DFT results

crystal, case, theory, remark, thermochemical threshold at 0 K [eV]
the gas-phase dissociative electron attachment e⁻ + SiHClBrI → SiHBrI + Cl⁻, -, ωB97M-V//ωB97X-D3(BJ), not checked against measurements, 1.02
dissociative electron attachment to gas-phase WCl₃(OH) producing WCl₃⁻ and OH, -, PBE0-D3(BJ)//ωB97X-D3(BJ), not checked against measurements, 2.30
the gas-phase dissociative electron attachment e⁻ + HfCpBr → HfCp⁻ + Br, -, ωB97M-V//ωB97X-D3(BJ), not checked against measurements; a ground state's spin is unsure; spin-contaminated, 4.52
gas-phase dissociative ionization e⁻ + W(OMe) → W + OCH3⁺ (rearranged) + 2 e⁻, -, r2SCAN-D4//ωB97X-D3(BJ), "not checked against measurements; includes a large, rough spin-orbit shift; a ground state's spin is unsure", 10.93
gas-phase dissociative ionization e⁻ + SeCl(SMe) → SeCl + SMe⁺ + 2 e⁻, -, ωB97M-V//ωB97X-D3(BJ), not checked against measurements, 11.58
the gas-phase dissociative ionization e⁻ + NsBu2 → CH3CHNCH(CH3)CH2CH3 + C2H5⁺ + 2 e⁻, parent molecule: di-sec-butylaminyl radical, CCSD(T)//ωB97X-D3(BJ), not checked against measurements, 8.84
the gas-phase dissociative electron attachment e⁻ + AlMe3(OMe2) → AlMe3⁻ + Me2O, -, CCSD(T)//ωB97X-D3(BJ), not checked against measurements, 0.91
the gas-phase ion-pair formation e⁻ + As(SH)2 → As(SH)⁺ + SH⁻ + e⁻, -, CCSD(T)//ωB97X-D3(BJ), not checked against measurements, 8.39